First-principles data

Calculations on a neutral Sb atom on N's site in clean GaN (11-20) facet (1.14 nm² surface cell) with r2SCAN+rVV10 (remark: includes a rearrangement of the surface) yield a Bader charge of Sb in the second atomic layer of -0.62 e and a net Bader charge on the Sb atom in the third atomic layer of -0.75 e.